At the DFT (PBEsol) level, CdZn3Ge2O8 (R-3m, No. 166) shows a lowest optical phonon at the zone centre (negative if imaginary) of 74.71 cm⁻¹.
At the r2SCAN meta-GGA level, CsAgZnTe2 (I-4m2) shows a lowest optical phonon at the zone centre (negative if imaginary) of -30.17 cm⁻¹.
At the PET-OMat-S (machine-learned potential) level, Pb2Fe2OS2F2 (I4/mmm) (-1% biaxial strain in the (001) plane) shows a lowest optical phonon at the zone centre (negative if imaginary) of 37.91 cm⁻¹.
At the PET-MAD-S 1.6 (machine-learned potential) level, Al2B4As3Sb3 (P3m1, No. 156) (same cell size and shape as Ga2B4As3Sb3) shows a lowest optical phonon at the zone centre (negative if imaginary) of 51.26 cm⁻¹.